DFT results

O vacancy with added 2 H near the interface of SiO2 on Si0.5Ge0.5(001) strained to Si, at a depth of 0.3 Å in the Si0.5Ge0.5 from interface 1; hybrid DFT (HSE06) (remark: one site in one model; not checked against measurements); binding energy (positive if bound) relative to 2 separate atoms of interstitial H 8.4 Å into the Si0.5Ge0.5 (Fermi level at the VBM of Si0.5Ge0.5) 3.11 eV; binding energy (positive if bound) relative to 2 separate atoms of interstitial H 8.4 Å into the Si0.5Ge0.5 (Fermi level at mid-gap of Si0.5Ge0.5) 3.31 eV; binding energy (positive if bound) relative to 2 separate atoms of interstitial H 8.4 Å into the Si0.5Ge0.5 (Fermi level at the CBM of Si0.5Ge0.5) 2.57 eV